Calculated properties

Crystal	Case	Functional	Remark	Result
OH-terminated α-cristobalite SiO2(101) with 4.9 single Si-OH groups per nm²	band of the bend of OH bonded to Si (mixed with the Si-O stretch of OH bonded to Si; 2 modes per cell) at the reacting site after the step O-H* + Si(nPr)Cl3 → O-SiCl3* + C3H8, A_cell = 1.6 nm²	rev-vdW-DF2	not checked against measurements; the product may have lower forms	surface-normal component of the infrared intensity per cell 170 km/mol
clean Si(100)-p(2×2) with buckled dimers	band of the rock of CH3 bonded to N (mixed with the bend of CH bonded to two C and Hf; antisymmetric N-C stretch of CH3 bonded to N; the 2nd highest in wavenumber of 3 such; 8 modes per cell) at the reacting site after the step HfCp(NMe2)3 → Hf(C5H5)(NMe2)2* + NMe2*, A_cell = 1.2 nm²	rev-vdW-DF2	not checked against measurements; the product may have lower forms	surface-normal component of the infrared intensity per cell 1.9 km/mol
bare β-Si3N4(0001)	band of the C-H stretch of CH3 bonded to two Si (the 2nd highest in wavenumber of 3 such; one mode per cell) at the reacting site after the step SiMe3(NMe2) → SiMe3* + NMe2*, 1.5 nm² cell	DFT (PBEsol)	not checked against measurements; the product may have lower forms; rough, from few k-points	per-cell infrared absorption intensity summed over x and y in the surface plane 120 km/mol
fully passivated Ge(100)-2×1 with one SH on each dimer atom along one side of the row and one H on each along the other	band of the umbrella of CH3 bonded to Si (3 modes per cell) at the reacting site after the step S-H* + SiMe3(NMe2) → S-SiMe3* + HNMe2, A_cell = 1.3 nm²	DFT (PBEsol)	not checked against measurements; the product may have lower forms; rough, from few k-points	per-cell infrared absorption intensity summed over x and y in the surface plane 94 km/mol
amorphous InGaZnO4 slab bearing 6.9 OH per square nanometer of surface	band of the Si-O stretch of O bonded to Ga and Si (one mode per cell) at the reacting site after the step O-H* + Si2Cl6 → O-Si(SiCl3)Cl2* + HCl (SiCl3 = trichlorosilyl), A_cell = 1.2 nm²	DFT (PBEsol)	not checked against measurements; one small patch, and a learned potential made the glass; the product may have lower forms	surface-normal component of the infrared intensity per cell 69 km/mol